At the r2SCAN level, SnTi4ON2 (space group P-6m2, no. 187) shows an elastic constant (C11) of 334 GPa, an elastic constant (C12) of 123 GPa, an elastic constant (C13) of 116 GPa, an elastic constant (C33) of 343 GPa and an elastic constant (C44) of 98.6 GPa. According to r2SCAN, In5Bi3S12 (space group C2/m, no. 12) has an elastic constant (C44) of 27.0 GPa, an elastic constant (C55) of 24.7 GPa, an elastic constant (C66) of 15.8 GPa, an elastic constant (C15) of -10.2 GPa, an elastic constant (C25) of -2.0 GPa and an elastic constant (C35) of 2.2 GPa. According to r2SCAN+U, K3LiNiO4 (space group C2/c) has a volume of 15.2 Å³ per atom. According to r2SCAN+U, PuTlRbCl6 (space group Cc, no. 9) has an electrons per atom (filled shells, Pu 5f) of 4.8, a band centre from the valence band top (filled shells, Pu 5f) of -1.47 eV, an electrons per atom (filled shells, Cl 3p) of 5.4 and a band centre from the valence band top (filled shells, Cl 3p) of -1.41 eV.